Calculated properties

According to PBEsol, Ba1 Hf1 O6 Pb1 Zr1 [Cm, #8] has an electron effective mass of 0.42 electron masses.
According to LDA, Ge2 Mn1(100) surface [I4/mcm, #140] (11.7-Å-thick slab) has a magnetic moment of 0.76 μB per atom.
According to r2SCAN+D3(BJ), a 2D sheet of Al1 Cl3 [R-3, #148] (layer number N = 1) (remark: doubtful) has a hole mass (harmonic mean over directions) of 1.917 m_e.
According to HSE06, substitutional W on the Nb site (W_Nb) in cubic perovskite BaNbO₃ (substituted fraction x = 1/7) has a substitution energy of 2.82 eV.
At the PBEsol level, a neutral Y vacancy in Y2Ga3Al3 [Pmmm] (32-atom cell) shows a density of states within about 0.4 eV of the Fermi level of 0.364 states/eV per atom.
At the SevenNet-l3i5 (machine-learned potential) level, substitutional Ti on the Sb site (Ti_Sb) in a sheet of B1 O3 Sb1 (substituted fraction x = 1/6) shows a substitution energy of -3.53 eV.
At the PET-OMAD-S (machine-learned potential) level, Ga1 Hg1 Sb1 Te1(11-20) surface [R3m, #160] (4.4-Å-thick slab) shows a surface energy of 0.27 J/m².
At the r²SCAN level, substitutional Nb on the Mo site (Nb_Mo) (site 3 of 4) in Mo3 Ta1 [P-1, #2] (substituted fraction x = 1/24) shows a lattice constant a of 3.191 Å, a lattice constant b of 4.502 Å, a lattice constant c of 9.433 Å, a mean distance from the doped site to its 8 nearest neighbours of 2.774 Å and a change in volume per atom of 0.410 %.
At the PBEsol level, substitutional Ac on the Ba site (Ac_Ba) in Ba2 Bi1 O6 Ta1 [R-3, #148] (substituted fraction x = 1/8) shows a lattice constant a of 6.130 Å, a lattice constant c of 14.34 Å, a mean distance from the doped site to its 3 nearest neighbours of 2.523 Å and a change in volume per atom of 0.163 %.
At the PBEsol level, Br2 H4 Mg1 O2 [C2/m, #12] shows a lattice constant a of 9.277 Å and a lattice constant c of 3.879 Å.
At the PBEsol+DMFT level, Ni12AlAs3 [P4/mmm] shows a largest lasting moment of a d shell in the paramagnet of 0.111 μB and a largest instantaneous moment of a d shell of 1.007 μB.
At the r²SCAN level, B4PAs2Sb [Pmm2] shows a theoretical widest gap near the Fermi level of 0.707 eV and a theoretical gap between filled and empty levels of 0.707 eV.